Simulation summary

- Co3Pd (P-6m2), spins ferromagnetic: HSEsol electronic DOS in a window of about ±0.2 eV centered on the Fermi energy 0.315 states/eV per atom, degree of spin polarisation around E$_F$ -39.52 %, maximum local spin moment 1.930 μB
- monoclinic Pd$_3$PtFe$_4$ (C2/m): PBEsol electronic DOS in a window of about ±0.2 eV centered on the Fermi energy 0.650 states/eV per atom, degree of spin polarisation around E$_F$ -49.94 %, maximum local spin moment 2.891 μB
- tetragonal Pd$_4$MnSc$_5$ (P4/mmm), ↑↓↑↓ spin stacking of (100) planes: r2SCAN total magnetic moment per atom 0.00 Bohr magnetons per atom
- rhombohedral Co$_4$Ir$_3$ (R3m), +2% axial strain in the [1-100] direction: PET-OMat-S (machine-learned potential) volume 12.9 Å³ per atom
- trigonal PbCaTeO$_6$ (P312): r2SCAN m$_e$* 0.42 m₀
- monoclinic Sc$_5$Si$_4$ (C2/m): r2SCAN average nearest-neighbor distance at the 12-coordinate Si site 3.041 angstrom
- orthorhombic Al$_5$Cr$_6$Mn (Cmmm): MACE-MPA-0 (machine-learned potential) Hill-averaged shear modulus G$_H$ 65.34 GPa, isotropic Young's modulus in the Voigt–Reuss–Hill (VRH) scheme 163.0 GPa, Hill-averaged Poisson ratio 0.247, longitudinal sound velocity v$_l$ (polycrystalline) 6.210 km s⁻¹, v$_t$ (polycrystal) 3.599 km s⁻¹, Debye temperature derived from elastic moduli 496.2 K
- orthorhombic Ni$_3$Pt$_2$Pd$_2$ (Cmmm): MACE-MPA-0 (machine-learned potential) volume 14.0 Å³ per atom
- tetragonal Ti$_3$TaP$_2$ (I4mm): r2SCAN D$_{calc}$ 7.252 g cm⁻³, average nearest-neighbor distance ⟨d$_{NN}$⟩ 2.536 angstrom, cell parameter a 3.595 angstrom, c-axis length 13.69 angstrom, average nearest-neighbor distance at the 5-coordinate Ta site 2.594 angstrom
- hexagonal Cu$_{15}$Pt (P-6m2): EAM (force field) bulk modulus B$_0$ 121 GPa
- triclinic C$_5$H$_7$N$_{11}$O$_6$ (P-1), pressure: 0.5 GPa: optB88-vdW (remark: doubtful) harmonic mean of the directional hole effective masses 4.556 m₀
- Zn4S2SeTe (Pm), -1.6% biaxial strain in the (001) plane: r2SCAN m$_e$* 0.19 m₀